Simulation summary

[DFT (r2SCAN)] Cu6TaNbTe8 [F-43m]: bulk modulus B = 34 GPa
[r2SCAN+rVV10] CsYZnSe3 [Cmcm]: formation energy from the elements = -1.66 eV per atom